Simulation summary

We ran r²SCAN+rVV10 on the band of the Al-O stretch of OH bonded to Al (mixed with the motion of the slab's own bonds; 8 modes per cell) on AlN(0001), with OH on three in four of the top Al atoms and H2O on the rest (1.0 nm² cell) (remark: the slab has an unscreened polarization field; noisy force constants) and found that its Cartesian interatomic force constant along the bond is 16.3 eV/Å² and its contrib. of named motion to band is 74 %.
When the band of the symmetric C-H stretch of CH3 bonded to Si (3 modes per cell) at the reacting site after the step O-H* + SiMe3(NMe2) → O-SiMe3* + HNMe2 on hydroxylated cubic bixbyite In2O3(111) at a bridging OH coverage of 3.4 per nm² (1.8 nm² per periodic cell) is calculated with r²SCAN+rVV10 (remark: noisy force constants; the product may have lower forms), the Cartesian interatomic force constant along the bond is 29.5 eV/Å².
When the band of the Ga-F stretch of F bonded to Ga (4 modes per cell) on fluorinated β-Ga2O3(010), with 2.9 terminal F and 8.7 bridging F per nm² (1.4 nm² per periodic cell) is calculated with r²SCAN+rVV10 (remark: noisy force constants), the Cartesian interatomic force constant along the bond is 23.2 eV/Å².